First-principles data

* vacancy-ordered double perovskite cesium hexachlorostannate, -0.5% (001) biaxial strain: LDA (remark: doubtful) directional harmonic mean hole mass ⟨1/mh*⟩⁻¹ 1.718 mₑ
* cassiterite (tin dioxide): PBE directional harmonic mean hole mass ⟨1/mh*⟩⁻¹ 1.488 mₑ
* ScAlN2 [P3m1]: PBE directional harmonic mean hole mass ⟨1/mh*⟩⁻¹ 3.048 mₑ
* rock-salt magnesium sulfide [Fm-3m, cubic], at 5 gigapascals: revTPSS directional harmonic mean hole mass ⟨1/mh*⟩⁻¹ 0.501 mₑ
* Cu2ScGaO4 [R-3m], 1 + 1 superlattice: PBEsol (remark: doubtful: two programs disagree under PBEsol) directional harmonic mean hole mass ⟨1/mh*⟩⁻¹ 2.371 mₑ
* MgZn2S2Te [P3m1]: r²SCAN directional harmonic mean hole mass ⟨1/mh*⟩⁻¹ 0.317 mₑ
* magnesium zinc oxide (MgZnO2) [P-6m2, hexagonal], -3% (0001) biaxial strain: PBEsol+U directional harmonic mean hole mass ⟨1/mh*⟩⁻¹ 1.087 mₑ, strain-induced change in total energy 18.22 meV per atom, average in-plane normal stress (+ tensile, − compressive) -9.492 GPa
* GaBP2 [P-4m2, tetragonal]: LDA (remark: doubtful: the gap is so narrow that the bands may be inverted) directional harmonic mean hole mass ⟨1/mh*⟩⁻¹ 0.238 mₑ